compound  case  functional  ⟨d$_{NN}$⟩ [Å]  distance between the top and bottom atomic planes of the slab [Å]  closest atom–atom distance [Å]
lautite (CuAsS)  (010) surface, 7.5 Å film  GGA-PBEsol  2.237  5.930  2.201